Calculated properties

K3GdTe2O9 in P63/mmc by r²SCAN → electrons per atom (filled shells, Te 5s) 0.7, band centre from the valence band top (filled shells, Te 5s) -9.16 eV, electrons per atom (filled shells, Te 5p) 1.3, band centre from the valence band top (filled shells, Te 5p) -5.04 eV, electrons per atom (filled shells, O 2p) 5.0, band centre from the valence band top (filled shells, O 2p) -2.08 eV
triclinic C₉H₆Br₃N in #2 by r2SCAN+rVV10 → electrons per atom (filled shells, Br 4p) 5.0, band centre from the valence band top (filled shells, Br 4p) -3.16 eV
cubic GaMg₂Li in #225 by r²SCAN → electrons per atom (filled shells, Ga 4s) 1.6, band centre from the Fermi level (filled shells, Ga 4s) -6.71 eV, electrons per atom (filled shells, Ga 4p) 4.0, band centre from the Fermi level (filled shells, Ga 4p) -2.58 eV
hexagonal SnZrIr₂ in #194 by r²SCAN → electrons per atom (filled shells, Zr 4d) 2.9, band centre from the Fermi level (filled shells, Zr 4d) -2.59 eV, electrons per atom (filled shells, Ir 5d) 8.1, band centre from the Fermi level (filled shells, Ir 5d) -2.92 eV, electrons per atom (filled shells, Sn 5s) 1.3, band centre from the Fermi level (filled shells, Sn 5s) -8.50 eV
Na4Rh3IrSe8 in R-3m by r²SCAN → electrons per atom (filled shells, Rh 4d) 8.0, band centre from the valence band top (filled shells, Rh 4d) -2.30 eV, electrons per atom (filled shells, Ir 5d) 7.7, band centre from the valence band top (filled shells, Ir 5d) -2.35 eV, electrons per atom (filled shells, Se 4p) 4.6, band centre from the valence band top (filled shells, Se 4p) -3.21 eV
MnNiPtZn in I-4m2 by r²SCAN → electrons per atom (filled shells, Mn 3d) 5.6, band centre from the Fermi level (filled shells, Mn 3d) -3.31 eV, electrons per atom (filled shells, Ni 3d) 9.0, band centre from the Fermi level (filled shells, Ni 3d) -1.71 eV, electrons per atom (filled shells, Pt 5d) 9.2, band centre from the Fermi level (filled shells, Pt 5d) -4.00 eV
hexagonal Au₂Ce₃Sb₃ in #194 by r2SCAN+rVV10 → electrons per atom (filled shells, Sb 5s) 1.5, band centre from the Fermi level (filled shells, Sb 5s) -9.66 eV, electrons per atom (filled shells, Sb 5p) 3.7, band centre from the Fermi level (filled shells, Sb 5p) -2.64 eV
triclinic C₁₂H₁₂IN₃O in #2 by r2SCAN+rVV10 → electrons per atom (filled shells, C 2p) 2.8, band centre from the valence band top (filled shells, C 2p) -5.08 eV, electrons per atom (filled shells, H 1s) 0.7, band centre from the valence band top (filled shells, H 1s) -6.14 eV, electrons per atom (filled shells, O 2p) 4.6, band centre from the valence band top (filled shells, O 2p) -3.91 eV
orthorhombic RhNiY in #74 by r²SCAN → electrons per atom (filled shells, Y 4d) 2.2, band centre from the Fermi level (filled shells, Y 4d) -2.63 eV, electrons per atom (filled shells, Ni 3d) 8.8, band centre from the Fermi level (filled shells, Ni 3d) -1.83 eV, electrons per atom (filled shells, Rh 4d) 8.4, band centre from the Fermi level (filled shells, Rh 4d) -2.71 eV
monoclinic AlAu₆Zr₂ in #12 by r²SCAN → electrons per atom (filled shells, Zr 4d) 3.1, band centre from the Fermi level (filled shells, Zr 4d) -3.06 eV, electrons per atom (filled shells, Au 5d) 9.6, band centre from the Fermi level (filled shells, Au 5d) -5.29 eV, electrons per atom (filled shells, Al 3p) 2.5, band centre from the Fermi level (filled shells, Al 3p) -4.24 eV
orthorhombic CsAuCmTe₃ in #63 by r2SCAN+rVV10 → electrons per atom (filled shells, Cs 5p) 6.0, band centre from the Fermi level (filled shells, Cs 5p) -8.44 eV, electrons per atom (filled shells, Au 5d) 9.7, band centre from the Fermi level (filled shells, Au 5d) -3.94 eV, electrons per atom (filled shells, Cm 6d) 2.2, electrons per atom (filled shells, Cm 5f) 7.2
monoclinic ZnCd₅O₆ in #12 by r²SCAN → electrons per atom (filled shells, Cd 4d) 9.9, band centre from the valence band top (filled shells, Cd 4d) -6.88 eV, electrons per atom (filled shells, Zn 3d) 10, band centre from the valence band top (filled shells, Zn 3d) -4.77 eV, electrons per atom (filled shells, O 2p) 5.3, band centre from the valence band top (filled shells, O 2p) -2.29 eV
triclinic Ga₂ZnTeSe₃ in #1 by r2SCAN+rVV10 → electrons per atom (filled shells, Zn 3d) 10, band centre from the valence band top (filled shells, Zn 3d) -6.73 eV, electrons per atom (filled shells, Ga 4s) 1.1, band centre from the valence band top (filled shells, Ga 4s) -7.22 eV, electrons per atom (filled shells, Ga 4p) 1.8, electrons per atom (filled shells, Te 5s) 1.7
triclinic GaAu₂Ag₄ in #2 by r²SCAN → electrons per atom (filled shells, Ag 4d) 9.8, band centre from the Fermi level (filled shells, Ag 4d) -4.86 eV, electrons per atom (filled shells, Au 5d) 9.7, band centre from the Fermi level (filled shells, Au 5d) -4.54 eV, electrons per atom (filled shells, Ga 4s) 1.5, band centre from the Fermi level (filled shells, Ga 4s) -6.34 eV
triclinic MnPb₂CsCl₈ in #2 by r2SCAN+U+rVV10 → electrons per atom (filled shells, Cs 5p) 6.0, band centre from the valence band top (filled shells, Cs 5p) -6.16 eV, electrons per atom (filled shells, Pb 6s) 2.0, band centre from the valence band top (filled shells, Pb 6s) -5.95 eV, electrons per atom (filled shells, Pb 6p) 1.2, electrons per atom (filled shells, Mn 3d) 5.1
In(IO3)3 in R-3 by r2SCAN+rVV10 → electrons per atom (filled shells, O 2p) 4.9, band centre from the valence band top (filled shells, O 2p) -2.07 eV